First-principles data

Co4GeP3 (P21/m, no. 11) was studied in r²SCAN (remark: the magnetic order is undecided), where its magnetic moment equals 0.06 μB per atom.

Within GGA-PBEsol, Be5Cu15Mg13 (P3m1, no. 156) is found to have a density of 4.73 g/cm³, an energy above competing phases of 29 meV/atom and a states at Fermi level of 0.32 per eV per atom.

TcTa3ThY11O28 (P1, no. 1) was studied in r²SCAN, where its formation energy equals -3.62 eV per atom.

Rb2CaHfO4 (P2/c) was studied in r²SCAN, where its volume equals 16.0 Å³ per atom.

Mg5Y6Si4 (Immm, no. 71) was studied in r²SCAN, where its magnetic moment equals 0.04 μB per atom.

TlGaO2(OH)2 (Cm) was studied in r2SCAN+rVV10, where its volume equals 10.4 Å³ per atom.

Within r²SCAN, Zn3Ni8GeSi12 (I-4m2, no. 119) is found to have a bulk modulus of 159 GPa.

Within r2SCAN+rVV10, Ag15GaSn7TcSe8S16 (P1) is found to have a largest atomic moment of 3.04 μB, a magnetisation of 0.00 T and a lead of parallel spins over the best other order of -4 meV per magnetic atom.

orthorhombic TiCaO3 was studied in HSE, where its theoretical least direct gap equals 3.92 eV. In the lab, it shows a smallest direct gap of 3.5 eV (orthorhombic perovskite, Gamma-Gamma, approximate).

RuPdSbTe3 (Pca21, no. 29) was studied in r2SCAN+rVV10, where its volume equals 22.8 Å³ per atom.

OsSmGe (I4/mmm, no. 139) was studied in r²SCAN (remark: 4f moments left out), where its magnetic moment equals 0.00 μB per atom.

The (001) surface of Na3CuGa4Si8O24 (P2) was studied in r²SCAN, where its surface energy equals 1.10 J/m².

The (001) surface of Na17CaMg18IrBi17 (P4mm) was studied in r²SCAN, where its adsorption energy of whole CH4 in r2SCAN equals -0.09 eV.

Within r²SCAN, IrRu2W (Ama2, no. 40) is found to have a spin polarisation of the current, negative for the minority spin of 0.00 %, a lowest plasma frequency of any direction of 4.49 eV, a highest plasma frequency of any direction of 4.81 eV, a resistivity times mean free path of 11.2 10⁻¹⁶ Ω m², a resistivity times mean free path, along the best axis of 10.8 10⁻¹⁶ Ω m² and a resistivity times mean free path, along the worst axis of 11.9 10⁻¹⁶ Ω m².

Hg2Cs4Br3 (P4/mmm, no. 123) was studied in r2SCAN+rVV10, where its formation energy equals -1.43 eV per atom.

Within r²SCAN, Mg2Cu10K5Sb4Se2F7 (I4/mmm, no. 139) is found to have a bulk modulus of 65 GPa.